Calculated properties

RPBE on rescaled rev-vdW-DF2 geometries predicts that H in place of one Ta atom 3.3 Å below the Si-terminated TaSi2(10-12) surface (H sits at the side of the vacancy, whose formation is included) (remark: the same calculation in rev-vdW-DF2 missed its lab check on pure metals) has a substitutional energy of H in place of Ta (H from ½ H$_{2}$ gas, Ta to bulk Ta) of 3.42 eV and a ΔE$_{seg}$ (this site minus the equivalent site at 4.2 Å depth) of -0.59 eV.
LAK on r2SCAN+rVV10 geometries predicts that Ti-substituted 2H-WS$_{2}$ (P63/mmc, 4.17% of W replaced, N_Ti = 7.7×10²⁰ cm⁻³) (bulk layered compound, periodic impurities in the neutral charge state, lattice vectors from r2SCAN+rVV10 before doping, SOC off) (remark: not checked against measurements; its carriers just fill a band of the ordered array, and might be free in a random alloy) has a shift of the lowest split CBM level upon doping of 0.029 eV, a spectral weight of the lowest CBM-derived level of 56 %, a shift with doping of the next-to-lowest level of the split conduction band minimum (CBM) of 0.100 eV and a spectral weight of the second-lowest sublevel of the split CBM of 40 %.